1. CrIr5, (10-10) film, about 12 Å thick ({11-20} on the underlying hexagonal axes), with Co for the outermost Ir: PBEsol (remark: doubtful) density of states within about 0.2 eV of the Fermi level 1.260 states/eV per atom, spin polarisation near the Fermi level -31.43 %, largest spin moment on one atom 1.807 μB
2. Al2BaGe2(101) surface in I4/mmm, slab thickness = 8.1 Å: PBEsol density of states within about 0.2 eV of the Fermi level 0.363 states/eV per atom
3. RuV2, (0001) surface slab, film thickness ~13 Å, {111}-oriented with respect to the parent cubic axes, Nb in place of the outermost V: vdW-DF3-opt2 density of states within about 0.2 eV of the Fermi level 0.835 states/eV per atom
4. RuTi2 in Cmcm: r2SCAN+D3(BJ)-ATM density of states within about 0.2 eV of the Fermi level 0.725 states/eV per atom
5. IrV2Ti(110) surface in Ama2, slab thickness = 5.9 Å: vdW-DF-C09 density of states within about 0.2 eV of the Fermi level 1.345 states/eV per atom
6. InPd7(100) surface in I4/mmm, slab thickness = 5.9 Å: SG4 density of states within about 0.2 eV of the Fermi level 1.504 states/eV per atom
7. Al2B3As3Sb2(010) surface in Imm2, slab thickness = 7.5 Å: HSE06 (remark: doubtful: the cells may differ in a second way, such as a distortion that only some of them made, so their differences needn't come from the stated change) density of states within about 0.2 eV of the Fermi level 0.159 states/eV per atom
8. ZnNi2PdSc4 in R-3m: HSEsol density of states within about 0.2 eV of the Fermi level 0.587 states/eV per atom
9. Cs2TcBr4I2 in I4/mmm, (100) surface, 11.7 Å film: HSE06 density of states within about 0.2 eV of the Fermi level 0.516 states/eV per atom
10. Ni8Nb in I4/mmm: PBEsol density of states within about 0.2 eV of the Fermi level 1.288 states/eV per atom, spin polarisation near the Fermi level -21.62 %, shear modulus (Hill average) 93.30 GPa, Young's modulus (Hill average) 246.7 GPa, elastic constant C11 385.7 GPa, elastic constant C12 112.6 GPa
11. ScNi2Ge2 in I4/mmm, (100) surface, 3.9 Å film: r2SCAN density of states within about 0.2 eV of the Fermi level 0.631 states/eV per atom
12. ZrCr2Al4 in I4/mmm, (101) surface, 3.9 Å film: PBEsol density of states within about 0.2 eV of the Fermi level 0.625 states/eV per atom
13. alpha-ZrSi(110) surface in Pnma, slab thickness = 5.0 Å: HSE06 density of states within about 0.2 eV of the Fermi level 0.286 states/eV per atom
14. CdI2-type HfTe2, atomically thin sheet, number of layers: 1: rev-vdW-DF2 density of states within about 0.2 eV of the Fermi level 0.290 states/eV per atom
15. CrMo, (110) surface slab, ~10 Å thick, outermost Cr replaced by W: HSE06 density of states within about 0.2 eV of the Fermi level 0.573 states/eV per atom
16. Ga2Cu3Au6(100) surface in P-1, slab thickness = 13.7 Å: LDA (remark: doubtful: the cells may differ in a second way, such as a distortion that only some of them made, so their differences needn't come from the stated change) density of states within about 0.2 eV of the Fermi level 0.320 states/eV per atom
17. IrCo4Ag3 in P3m1, (11-20) surface, 5.3 Å film: BLYP density of states within about 0.2 eV of the Fermi level 0.909 states/eV per atom, spin polarisation near the Fermi level -41.38 %, largest spin moment on one atom 1.885 μB
18. InCuHf2(100) surface in I4/mmm, slab thickness = 8.8 Å: HSE06 density of states within about 0.2 eV of the Fermi level 0.612 states/eV per atom
19. CoIrRu2 in P-6m2: r2SCAN density of states within about 0.2 eV of the Fermi level 0.996 states/eV per atom, spin polarisation near the Fermi level 7.90 %, largest spin moment on one atom 1.744 μB
20. BaFeRhAs2 in I-4m2, (100) surface, 6.0 Å film: HSE06 density of states within about 0.2 eV of the Fermi level 0.229 states/eV per atom, spin polarisation near the Fermi level 25.66 %, largest spin moment on one atom 3.072 μB
21. SiTe in R-3m, atomically thin sheet, number of layers: 1: r2SCAN-L density of states within about 0.2 eV of the Fermi level 0.122 states/eV per atom
22. ScAlGe in I4/mmm: OFR2 density of states within about 0.2 eV of the Fermi level 0.391 states/eV per atom
23. Ag2PdSc3(101) surface in P4/mmm, slab thickness = 9.5 Å: HSE06 density of states within about 0.2 eV of the Fermi level 0.605 states/eV per atom
24. Mn2LaSiN(100) surface in Cmcm, slab thickness = 3.8 Å: r2SCAN (remark: not the ground state) density of states within about 0.2 eV of the Fermi level 0.666 states/eV per atom, largest spin moment on one atom 2.904 μB
25. AlFeMnNb(110) surface in F-43m, slab thickness = 6.2 Å: PBEsol density of states within about 0.2 eV of the Fermi level 0.913 states/eV per atom, spin polarisation near the Fermi level -32.77 %, largest spin moment on one atom 2.680 μB
26. ordered LaGa0.5Al2.5(010) surface in Amm2, slab thickness = 9.9 Å: HSE06 (remark: doubtful) density of states within about 0.2 eV of the Fermi level 0.445 states/eV per atom
27. Ru2Cr(001) surface in C2/m, slab thickness = 18.1 Å: LDA density of states within about 0.2 eV of the Fermi level 1.102 states/eV per atom, spin polarisation near the Fermi level 5.07 %, largest spin moment on one atom 1.595 μB
28. NiCo2Si3(11-20) surface in P-3m1, slab thickness = 7.8 Å: PBEsol density of states within about 0.2 eV of the Fermi level 0.682 states/eV per atom
29. 1T-NbTe2 in P-3m1, sheet, 4 layers: HSE06+D3(BJ) density of states within about 0.2 eV of the Fermi level 0.532 states/eV per atom
30. Al3RuTi2(10-10) surface in P63/mmc, slab thickness = 4.4 Å: HSE06 density of states within about 0.2 eV of the Fermi level 0.767 states/eV per atom
31. LaCoPdSb2 in P4/nmm, (110) surface, 6.8 Å film: r2SCAN+rVV10 density of states within about 0.2 eV of the Fermi level 0.733 states/eV per atom
32. Sn2Ag2Ba3, (001) surface slab, thickness ≈ 8 Å, indices referred to the ordered cell: rMS-RPBEl density of states within about 0.2 eV of the Fermi level 0.826 states/eV per atom